Relaxed structures from a DFT study of these cases, among others:
- MoF6 adsorbed on a full inhibitor layer of butanal (bound by butanal → C4H7O* + ½ H2; 5.9 per nm²) on bare Mo(110)
- the reaction [C4H7O]* + MoF6 → F* + [C4H7O]MoF5* at a full inhibitor layer of butanal (bound by butanal → C4H7O* + ½ H2; 5.9 per nm²) on bare Mo(110)
- the reaction MoF6 → MoF5* + F* at a full inhibitor layer of butanal (bound by butanal → C4H7O* + ½ H2; 5.9 per nm²) on bare Mo(110)
- the reaction MoF6 → MoF4* + F* + F* at a full inhibitor layer of butanal (bound by butanal → C4H7O* + ½ H2; 5.9 per nm²) on bare Mo(110)
- MoF6 adsorbed on a full inhibitor layer of butanal (bound by butanal → C4H7O* + ½ H2; 5.9 per nm²), less one molecule per cell, on bare Mo(110)
- the reaction MoF6 → MoF4* + F* + F* at a full inhibitor layer of butanal (bound by butanal → C4H7O* + ½ H2; 5.9 per nm²), less one molecule per cell, on bare Mo(110)
- the reaction MoF6 → MoF6* (between the inhibitors) at a full inhibitor layer of butanal (bound by butanal → C4H7O* + ½ H2; 5.9 per nm²), less one molecule per cell, on bare Mo(110)
- the reaction MoF6 → MoF5* + F* at a full inhibitor layer of butanal (bound by butanal → C4H7O* + ½ H2; 5.9 per nm²), less one molecule per cell, on bare Mo(110)

They can include metastable forms and reference structures, such as a clean host or a free molecule. Learned potentials proposed many of the starting structures, and made any amorphous part.

A slab (C32F6H56Mo89O8), relaxed in r2SCAN+rVV10 with the first 44 atoms held:
191
Lattice="12.9631 0 0 -6.1003 11.8623 0 0 0 30" pbc="T T F"
Mo 6.482 0 6
Mo 9.15 0.539 6
Mo 11.819 1.078 6
Mo 1.525 1.618 6
Mo 4.194 2.157 6
Mo 6.863 2.696 6
Mo 9.532 3.235 6
Mo -0.762 3.774 6
Mo 1.906 4.314 6
Mo 4.575 4.853 6
Mo 7.244 5.392 6
Mo -3.05 5.931 6
Mo -0.381 6.47 6
Mo 2.288 7.01 6
Mo 4.957 7.549 6
Mo 7.625 8.088 6
Mo -2.669 8.627 6
Mo 0 9.166 6
Mo 2.669 9.706 6
Mo 5.338 10.245 6
Mo -4.957 10.784 6
Mo -2.288 11.323 6
Mo 0 0 8.223
Mo 2.669 0.539 8.223
Mo 5.338 1.078 8.223
Mo 8.007 1.618 8.223
Mo 10.676 2.157 8.223
Mo 0.381 2.696 8.223
Mo 3.05 3.235 8.223
Mo 5.719 3.774 8.223
Mo 8.388 4.314 8.223
Mo -1.906 4.853 8.223
Mo 0.763 5.392 8.223
Mo 3.431 5.931 8.223
Mo 6.1 6.47 8.223
Mo 8.769 7.01 8.223
Mo -1.525 7.549 8.223
Mo 1.144 8.088 8.223
Mo 3.813 8.627 8.223
Mo 6.482 9.166 8.223
Mo -3.813 9.706 8.223
Mo -1.144 10.245 8.223
Mo 1.525 10.784 8.223
Mo 4.194 11.323 8.223
Mo 11.815 1.091 10.443
Mo 9.541 3.241 10.391
Mo 7.639 8.094 10.447
Mo -2.659 8.633 10.433
Mo -0.007 9.186 10.423
Mo 2.682 9.719 10.447
Mo 5.317 10.23 10.441
Mo -4.961 10.772 10.403
Mo 6.477 0.001 10.454
Mo 9.127 0.527 10.479
Mo 1.528 1.613 10.456
Mo 4.198 2.184 10.456
Mo 6.867 2.702 10.513
Mo -0.728 3.792 10.484
Mo 1.915 4.304 10.502
Mo 4.583 4.838 10.474
Mo 7.227 5.387 10.459
Mo 9.917 5.902 10.458
Mo -0.374 6.487 10.479
Mo 2.29 7.022 10.454
Mo 4.968 7.545 10.468
Mo -2.304 11.327 10.467
Mo 2.691 0.52 12.546
Mo 10.698 2.206 12.537
Mo 12.937 0.034 12.554
Mo 8.019 1.708 12.573
Mo 2.981 3.192 12.645
Mo -1.956 4.792 12.583
Mo 3.437 5.978 12.56
Mo 6.198 6.546 12.619
Mo 8.771 6.992 12.551
Mo -1.427 7.522 12.589
Mo 1.198 8.063 12.643
Mo 6.534 9.127 12.624
Mo -1.163 10.144 12.603
Mo 5.279 1.048 12.695
Mo 0.388 2.634 12.7
Mo 8.406 4.297 12.716
Mo 3.779 8.617 12.731
Mo -3.805 9.633 12.673
Mo 1.546 10.716 12.651
Mo 4.259 11.387 12.71
Mo 5.744 3.777 12.801
Mo 0.772 5.466 12.818
O 7.064 0.434 13.959
F 3.967 4.403 14.019
O -1.1 5.972 14.126
O 1.384 3.828 14.199
O 3.065 10.542 14.231
O 10.527 0.94 14.274
O 3.79 7.115 14.271
O -3.878 8.325 14.287
C 11.709 0.286 14.532
C -0.042 1.098 14.528
H -0.504 10.453 14.486
C 2.659 7.825 14.585
C 6.669 8.092 14.648
C 7.867 8.93 14.556
C -1.103 11.429 14.617
C 5.907 0.659 14.705
H -0.361 2.151 14.712
H 6.982 7.014 14.693
C 1.339 7.232 14.703
C 8.545 3.109 14.78
C 7.583 4.163 14.794
H 8.116 2.103 14.853
O 6.22 3.866 14.94
H -4.473 11.701 14.94
H 1.377 6.168 14.982
H 10.691 3.092 15.168
H 7.863 5.069 15.328
H 2.875 8.608 15.31
H 7.955 9.713 15.31
H 5.531 11.392 15.305
C 1.086 0.653 15.439
H 6.012 1.341 15.534
H 1.795 1.479 15.526
C 1.66 4.043 15.537
C -1.419 5.758 15.452
H -2.851 10.543 15.497
H -0.522 7.992 15.572
H 0.827 9.086 15.597
C 3.119 10.728 15.583
C 9.747 3.286 15.686
H 2.575 4.607 15.675
H -2.767 7.336 15.664
C 0.551 8.041 15.737
C -2.098 11.295 15.749
H 3.5 0.389 15.88
H -0.88 4.92 15.876
H 4.913 7.871 15.889
C 5.848 8.421 15.893
H 5.603 9.486 15.86
H 9.773 4.332 15.964
H 4.107 10.578 15.992
H 1.108 11.138 16.01
C -2.276 6.496 16.147
F 4.097 2.662 16.182
C 2.103 10.99 16.403
H 0.032 3.073 16.472
F 4.487 5.423 16.507
C 0.943 3.656 16.588
H 9.644 1.375 16.693
C 0.67 0.179 16.83
Mo 5.44 3.84 16.809
H 7.004 11.086 16.8
C 9.678 2.434 16.948
H -0.886 9.974 16.991
C -1.432 10.915 17.073
F 6.477 2.306 17.204
H 6.872 7.057 17.233
C 0.906 7.613 17.157
C 6.606 8.113 17.183
H 0.008 0.903 17.31
H 1.99 7.616 17.305
H 7.525 8.7 17.264
F 6.92 4.862 17.402
H 0.545 6.603 17.359
H -0.741 11.696 17.399
H 1.544 0.051 17.471
H 8.793 2.678 17.536
H 10.562 2.614 17.57
H 9.283 5.796 17.573
C -2.658 6.201 17.561
H 2.246 4.674 17.919
H 0.465 8.283 17.898
H -2.188 10.793 17.853
C 2.243 11.103 17.887
C 1.377 4.013 17.976
H -2.015 5.413 17.97
H -3.241 8.234 18.027
H 5.99 8.338 18.056
H 4.381 11.472 18.062
H 8.039 0.253 18.183
H 3.927 9.768 18.192
H 1.501 10.441 18.35
H 2.503 2.208 18.383
C 3.621 10.786 18.447
F 4.714 3.772 18.546
H 0.578 4.585 18.465
C -2.624 7.44 18.454
H -1.61 7.827 18.559
C 1.72 2.807 18.85
H 0.847 2.174 19.021
H -3.01 7.215 19.448
H 3.622 10.873 19.534
H 2.093 3.141 19.819

A slab (C32F6H56Mo89O8, net moment 1.5 μB), relaxed in r2SCAN+rVV10 with the first 44 atoms held:
191
Lattice="12.9631 0 0 -6.1003 11.8623 0 0 0 30" pbc="T T F"
Mo 6.482 0 6
Mo 9.15 0.539 6
Mo 11.819 1.078 6
Mo 1.525 1.618 6
Mo 4.194 2.157 6
Mo 6.863 2.696 6
Mo 9.532 3.235 6
Mo -0.762 3.774 6
Mo 1.906 4.314 6
Mo 4.575 4.853 6
Mo 7.244 5.392 6
Mo -3.05 5.931 6
Mo -0.381 6.47 6
Mo 2.288 7.01 6
Mo 4.957 7.549 6
Mo 7.625 8.088 6
Mo -2.669 8.627 6
Mo 0 9.166 6
Mo 2.669 9.706 6
Mo 5.338 10.245 6
Mo -4.957 10.784 6
Mo -2.288 11.323 6
Mo 0 0 8.223
Mo 2.669 0.539 8.223
Mo 5.338 1.078 8.223
Mo 8.007 1.618 8.223
Mo 10.676 2.157 8.223
Mo 0.381 2.696 8.223
Mo 3.05 3.235 8.223
Mo 5.719 3.774 8.223
Mo 8.388 4.314 8.223
Mo -1.906 4.853 8.223
Mo 0.763 5.392 8.223
Mo 3.431 5.931 8.223
Mo 6.1 6.47 8.223
Mo 8.769 7.01 8.223
Mo -1.525 7.549 8.223
Mo 1.144 8.088 8.223
Mo 3.813 8.627 8.223
Mo 6.482 9.166 8.223
Mo -3.813 9.706 8.223
Mo -1.144 10.245 8.223
Mo 1.525 10.784 8.223
Mo 4.194 11.323 8.223
Mo 11.816 1.091 10.442
Mo 9.541 3.242 10.392
Mo 7.636 8.091 10.449
Mo -2.66 8.632 10.433
Mo -0.008 9.187 10.424
Mo 2.683 9.72 10.447
Mo 5.316 10.228 10.442
Mo -4.96 10.772 10.403
Mo 6.477 0.002 10.453
Mo 9.129 0.528 10.478
Mo 1.528 1.614 10.457
Mo 4.2 2.184 10.455
Mo 6.866 2.7 10.507
Mo -0.727 3.791 10.485
Mo 1.914 4.305 10.503
Mo 4.581 4.838 10.47
Mo 7.223 5.381 10.465
Mo 9.916 5.903 10.458
Mo -0.373 6.488 10.48
Mo 2.291 7.024 10.455
Mo 4.967 7.544 10.468
Mo -2.305 11.327 10.467
Mo 2.691 0.519 12.548
Mo 10.698 2.205 12.539
Mo 12.939 0.034 12.555
Mo 8.02 1.709 12.571
Mo 2.983 3.194 12.645
Mo -1.955 4.792 12.586
Mo 3.439 5.982 12.559
Mo 6.196 6.544 12.624
Mo 8.771 6.989 12.552
Mo -1.429 7.521 12.589
Mo 1.197 8.06 12.645
Mo 6.536 9.125 12.625
Mo -1.163 10.143 12.603
Mo 1.544 10.718 12.647
Mo 5.28 1.05 12.686
Mo 0.387 2.633 12.701
Mo 8.42 4.295 12.705
Mo 3.767 8.628 12.739
Mo -3.805 9.633 12.672
Mo 4.261 11.389 12.705
Mo 5.736 3.769 12.818
Mo 0.772 5.466 12.818
O 7.064 0.436 13.954
F 3.973 4.403 14.015
O -1.101 5.974 14.124
O 1.394 3.824 14.192
O 3.079 10.518 14.216
O 10.524 0.937 14.272
O 3.79 7.111 14.271
O -3.873 8.319 14.282
C 11.706 0.287 14.535
C -0.045 1.097 14.528
H -0.51 10.458 14.481
C 2.657 7.814 14.588
C 6.673 8.085 14.646
C 7.871 8.923 14.556
C -1.105 11.438 14.616
C 5.908 0.662 14.701
H -0.361 2.151 14.71
H 6.985 7.006 14.692
C 1.337 7.221 14.702
C 8.548 3.111 14.8
C 7.592 4.159 14.815
H 8.123 2.104 14.855
O 6.237 3.886 14.884
H -4.472 11.702 14.935
H 1.373 6.157 14.983
H 10.698 3.091 15.172
H 7.876 5.076 15.327
H 2.869 8.593 15.317
H 7.96 9.704 15.311
H 5.527 11.393 15.309
C 1.085 0.651 15.437
H 6.007 1.358 15.522
H 1.793 1.478 15.527
C 1.673 4.037 15.534
C -1.419 5.757 15.452
H -2.853 10.555 15.502
H -0.523 7.986 15.573
H 0.827 9.079 15.593
C 3.132 10.696 15.574
C 9.757 3.284 15.695
H 2.594 4.59 15.673
H -2.771 7.332 15.669
C 0.55 8.033 15.736
C -2.097 11.306 15.751
H 3.507 0.403 15.885
H -0.876 4.92 15.874
H 4.912 7.88 15.887
C 5.856 8.416 15.893
H 5.633 9.485 15.868
H 9.783 4.328 15.979
H 4.115 10.515 15.984
H 1.13 11.155 15.991
C -2.278 6.492 16.149
F 4.092 2.644 16.192
C 2.119 10.982 16.388
H 0.034 3.079 16.464
F 4.49 5.43 16.52
C 0.948 3.656 16.582
H 9.665 1.366 16.692
C 0.672 0.171 16.827
Mo 5.437 3.832 16.846
H 7.012 11.075 16.796
C 9.689 2.425 16.952
H -0.877 9.984 16.985
C -1.423 10.926 17.071
F 6.488 2.274 17.185
H 6.842 7.02 17.23
C 0.907 7.607 17.155
C 6.61 8.085 17.18
H 0.007 0.89 17.308
H 1.991 7.607 17.303
H 7.545 8.645 17.256
F 6.933 4.852 17.441
H 0.544 6.598 17.36
H -0.733 11.708 17.392
H 1.547 0.047 17.468
H 8.797 2.659 17.534
H 10.567 2.61 17.579
H 9.281 5.792 17.575
C -2.658 6.192 17.562
H 2.261 4.658 17.917
H 0.468 8.28 17.895
H -2.175 10.802 17.854
C 2.255 11.093 17.872
C 1.385 4.007 17.971
H -2.018 5.399 17.966
H -3.232 8.225 18.045
H 6.004 8.328 18.055
H 4.395 11.44 18.053
H 8.055 0.245 18.165
H 3.925 9.741 18.188
H 1.504 10.437 18.331
H 2.495 2.194 18.376
C 3.628 10.763 18.438
H 0.589 4.586 18.459
C -2.615 7.426 18.462
F 4.688 3.754 18.586
H -1.6 7.809 18.566
C 1.714 2.795 18.843
H 0.835 2.171 19.011
H -2.998 7.194 19.457
H 3.626 10.854 19.524
H 2.09 3.126 19.811
